compound  space group  case  functional  remark  result
bare Ir(111)  -  N atom (in C9H17N2Zr; bonded to 2 C and Zr, and to Ir of the surface; one of 2 alike) of reacted ZrCp(NMe2)3 (split into C9H17N2Zr (on Ir) and C2H6N (on Ir)), coverage 0.98 per nm²  PBEsol ΔSCF on r2SCAN+rVV10 geometries  not checked against measurements; other products may be lower  core-level N 1s binding-energy shift (relative to N bonded to 2 C and Zr in gaseous ZrCp(NMe2)3, after adding the adsorbate-free surface's work function) 1.34 eV
bare Ru(0001) surface  -  (cyclopentadienyl)trimethoxohafnium adsorbed on a full inhibitor layer of butanethiol (bound by BuSH → C4H9S* + ½ H2; 5.7 per nm²), at a gas pressure of 10 Pa, in a 1.57 nm² simulation cell  transition-state theory on rev-vdW-DF2//r2SCAN+rVV10  not checked against measurements; with estimated vibrations  log10 of the equilibrium fractional coverage by the intact molecule, ignoring reactions (250 °C) -11.0
low-density non-crystalline InGaZnO4 (mass density 5.24 g/cm³)  -  O atom (bonded to 2 In and 1 Zn; 2.42 Å from the defect) at an O vacancy (charge +2; the missing O was bonded to 1 In, 1 Ga and 1 Zn; nearest metals In at 2.2 Å, Zn at 2.2 Å, Ga at 2.8 Å, Zn at 3.1 Å and In at 3.5 Å)  DFT (r2SCAN)  not checked against measurements; a learned potential made the glass; includes a lasting rearrangement of the glass; without the cell's charged background, about 0.2 eV higher per unit of positive charge; with the core hole its sign may differ  initial-state O 1s binding-energy shift (relative to its element's mean in the defect-free film) 0.33 eV; initial-state O 1s binding-energy shift (relative to the same atom without the defect) 0.31 eV
zinc-blende GaAs  -  arsenic on the gallium site, charge +1, spin 1/2, about Td symmetry, nucleus: Ga with 4 As at 2.45 to 2.46 Å, 4.7 Å from the atom with the most spin, mean of 6 alike  hybrid DFT (HSE06)  -  net spin on the atom (in its Voronoi cell) 0.000 electrons
Rh  Fm-3m  Mo on Rh's site  RPBE + defect scattering theory  -  residual resistivity in the dilute limit 1.97 μΩ cm per at.%
B-O bond-breaking reaction of water with the borosilicate glass model B(OH)F-OSi(OH)3 in aqueous solution (aided by H3PO4)  -  with 3 extra explicit water molecules and 1 M etchant, via an associative route  ωB97M-V/SMD//B3LYP-D4  this method missed its lab check  electronic energy of the product complex relative to the separated reactants -53.8 kJ/mol
the gas-phase dissociative ionization e⁻ + Hf(NCO)2 → Hf(NCO)⁺ + NCO + 2 e⁻  -  -  ωB97M-V//ωB97X-D3(BJ)  not checked against measurements; spin-contaminated  thermochemical threshold energy at 0 K 12.03 eV
isolated Ir adatom on free-standing 1H-phase monolayer MoS2 with one S vacancy in the top surface, strained biaxially by +6% (tensile)  -  -  r2SCAN+rVV10  this method missed its lab check  binding energy (at its deepest site, against the free atom, positive if bound) 6.02 eV; energy relative to the free atom (at the transition state for passing through) -4.92 eV; energy relative to bulk Ir (at its deepest site) 1.57 eV; energy relative to bulk Ir (at the transition state for passing through) 2.67 eV
bare TiN(100)  -  bis(cyclopentadienyl)dihydridomolybdenum adsorbed on a full inhibitor layer of bis(dimethylamino)dimethylsilane (bound by SiMe2(NMe2)2 → SiC4H12N* + C2H6N*; 1.1 per nm²), 1.78 nm² cell, gas at 10 Pa  transition-state theory on r2SCAN+rVV10  not checked against measurements; its electronic state is in doubt; with estimated vibrations  log10 of the equilibrium fractional coverage by the intact molecule, ignoring reactions (250 °C) -7.1
amorphous In-Ga-Zn oxide (In:Ga:Zn = 4:2:3)  -  O atom (bonded to 2 In and 2 Zn; 2.57 Å from the defect) at an O vacancy holding one H (charge +1; as H on metal; the missing O was bonded to 2 In and 2 Zn; nearest metals Zn at 1.8 Å, Zn at 1.9 Å, In at 2.0 Å, In at 2.6 Å and In at 3.7 Å)  LAK on r2SCAN geometries  such values missed their lab check; a learned potential made the glass  quadrupole coupling C_Q of ¹⁷O 1.97 MHz
first intermediate in the aqueous cleavage of the Si-F bond of Si(OSiH3)3-F (a cluster model of fluorinated SiO2) by water (helped by F⁻)  -  3 further explicit waters, etchant at 1 mol/L, associative path; at this point: adduct  ωB97M-V/SMD//B3LYP-D4  -  Si-F Wiberg bond order (bond to the leaving group) 0.47; intrinsic atomic orbital charge on the central Si 1.90 e; intrinsic atomic orbital charge on the leaving F -0.62 e
amorphous multicomponent oxide with In, Ga and Zn cations in a mole ratio of 4:1:1  -  O atom (bonded to 3 In and 1 Zn; 3.20 Å from the defect) at interstitial H (charge +1; as a hydroxyl; nearest metals Ga at 2.5 Å, In at 2.5 Å, In at 2.5 Å, Zn at 2.7 Å and In at 3.3 Å)  DFT (r2SCAN)  not checked against measurements; a learned potential made the glass; without the cell's charged background, about 0.2 eV higher per unit of positive charge; with the core hole its sign may differ  initial-state O 1s binding-energy shift (relative to its element's mean in the defect-free film) 0.24 eV; initial-state O 1s binding-energy shift (relative to the same atom without the defect) 0.43 eV
amorphous In-Zn oxide (In:Zn = 2:1)  -  In atom (bonded to 6 O; 3.85 Å from the defect) at an O vacancy holding two H (charge 0; as two H on metals; the missing O was bonded to 4 In; nearest metals In at 2.1 Å, In at 2.2 Å, In at 2.7 Å, In at 3.0 Å and In at 3.5 Å)  DFT (r2SCAN)  not checked against measurements; a learned potential made the glass; the structure isn't a minimum in HSE06; with the core hole its sign may differ  initial-state In 1s binding-energy shift (relative to its element's mean in the defect-free film) 0.25 eV; initial-state In 1s binding-energy shift (relative to the same atom without the defect) 0.06 eV
gaseous V(NH2)4  -  name: tetraamidovanadium  ωB97M-V//ωB97X-D3(BJ)  -  change in the cation's energy on relaxing from the neutral's geometry -0.73 eV
F-substituted O site in an a-SiO2 stack with TiN(001) electrodes on both sides and 1.7 more O per square nanometre  -  amorphous SiO2 region, 9.0 Å away from the last atomic plane of the electrode at interface 1, bonded to 2×Si, 8.6×10¹³ cm⁻²  LAK  one site in one model; the defect moves or rebonds away from this site; not checked against measurements  formation energy at the electrode's Fermi level (against F2 molecules and O2 molecules) 1.72 eV
EtOH adsorbed on GaN(0001), with OH on three in four of the top Ga atoms and H2O on the rest  -  coverage 0.95 per nm², intact  ωB97M-V//r2SCAN+rVV10  not checked against measurements; the slab has an unscreened polarization field; the surface is metastable, as it has a lower form  adsorption energy (negative if bound) -0.69 eV